DFT results

MACE-MPA-0 (machine-learned potential) gives a neutral N interstitial in In3Ga2N5 (space group R3m) (30-atom cell, from the pure elements) a formation energy of 2.24 eV.

mBEEF gives a neutral helium interstitial defect (He_{i}) in Al5Ti4 (space group I4/mmm, no. 139) (27-atom cell, Al-rich) (remark: doubtful: it includes the strain energy of another functional's geometry) a formation energy of 2.63 eV.

mBEEF predicts that a neutral Sc-on-Te antisite in Sc6RhTe2 (space group P31m) (27-atom cell, from the pure elements) (remark: doubtful: it includes the strain energy of another functional's geometry) has a formation energy of 3.36 eV.

SevenNet-l3i5 (machine-learned potential) gives a neutral missing gallium atom (v_{Ga}) (next to 5 Ga) in Ga6CuSr (space group P4/mmm, no. 123) (32-atom cell, from the pure elements) a formation energy of 0.64 eV.

r2SCAN gives a neutral Mg vacancy (next to 3 S and 1 Se) in MgCdSSe (space group Cm) (36-atom cell, from the pure elements) a formation energy of 6.17 eV.

PBEsol predicts that a neutral missing sulfur atom (v_{S}) in LaSF (lanthanum sulfofluoride) (space group P63/mmc, no. 194) (24-atom cell, from the pure elements) has a formation energy of 4.53 eV.

r2SCAN predicts that a neutral platinum antisite on the aluminum site (Pt_{Al}) (next to 6 Al, 1 Ni, 3 Pt and 4 Rh) in Al4NiPtRh2 (space group R-3m, no. 166) (32-atom cell, from the pure elements) has a formation energy of 1.87 eV.

r2SCAN predicts that a neutral silver antisite on the yttrium site (Ag_{Y}) (site 1 of 2) in AgY2NaSe4 (space group P2/m, no. 10) (32-atom cell, from the pure elements) has a formation energy of 6.17 eV.

vdW-DF-cx gives the neutral hafnium self-interstitial (Hf_{i}) in AuCo2Hf5 (space group I4/mcm, no. 140) (32-atom cell, from the pure elements) (remark: doubtful: it includes the strain energy of another functional's geometry) a formation energy of 2.00 eV.

LDA predicts that a neutral Ni vacancy (10-fold site) in Ni7GaP2 (space group I4/mmm) (50-atom cell, from the pure elements) (remark: doubtful: it includes the strain energy of another functional's geometry) has a formation energy of 1.24 eV.

LDA gives a neutral missing oxygen atom (v_{O}) (site 7 of 8) in NbTaAl2O8 (space group Cm, no. 8) (36-atom cell, from the pure elements) (remark: doubtful: it includes the strain energy of another functional's geometry) a formation energy of 7.33 eV.

MACE-MPA-0 (machine-learned potential) predicts that a neutral Pd vacancy (site 2 of 2) in Pt5Pd3 (space group P4/mmm) (32-atom cell, Pt-rich) has a formation energy of 1.09 eV.